DFT results

At the N12 level, CuPbF6 (space group P3) shows a density of states N(E) averaged over approximately E<sub>F</sub> ± 0.4 eV of 0.349 states/eV per atom, a spin polarization near the Fermi level of -20.15 % and a largest local magnetic moment (spin contribution) of 0.708 μ_B.
At the AM05 level, BaCoC2O6 (space group R-3m) (spins ferromagnetic) shows a density of states N(E) averaged over approximately E<sub>F</sub> ± 0.4 eV of 0.359 states/eV per atom, a spin polarization near the Fermi level of -99.94 % and a largest local magnetic moment (spin contribution) of 2.538 μ_B.
At the r²SCAN level, TaNb<sub>2</sub>MoCo<sub>8</sub> (space group No. 156) (at 10 GPa) shows a density of states N(E) averaged over approximately E<sub>F</sub> ± 0.4 eV of 1.139 states/eV per atom and a spin polarization near the Fermi level of -22.55 %.
According to LDA, NbWMn4 (space group #164) has a density of states N(E) averaged over approximately E<sub>F</sub> ± 0.4 eV of 1.380 states/eV per atom.
At the PBEsol level, Ti<sub>3</sub>VSiC<sub>2</sub> (space group No. 63) (on the lattice of HfTi3SiC2) shows a density of states N(E) averaged over approximately E<sub>F</sub> ± 0.4 eV of 0.529 states/eV per atom.
According to PBEsol, NiGe<sub>2</sub> (space group No. 64) (+1% biaxial strain in the (010) plane) has a density of states N(E) averaged over approximately E<sub>F</sub> ± 0.4 eV of 0.374 states/eV per atom and a mean biaxial stress (tension positive) of 2.434 GPa.
At the WC level, Sr<sub>3</sub>Sc<sub>2</sub>O<sub>7</sub> (space group No. 139) (remark: doubtful: the average over energy may be far from the value at the Fermi level itself, and can even change the other way) shows a density of states N(E) averaged over approximately E<sub>F</sub> ± 0.4 eV of 0.913 states/eV per atom.
At the PBEsol level, W<sub>3</sub>MoGe<sub>2</sub>Si<sub>6</sub> (space group No. 6) (+3% uniaxial strain along [010], other dimensions held) shows a density of states N(E) averaged over approximately E<sub>F</sub> ± 0.4 eV of 0.166 states/eV per atom, a strain energy per atom of 16.51 meV atom⁻¹ and a stress along the uniaxial loading direction (positive for tension) of 12.49 GPa.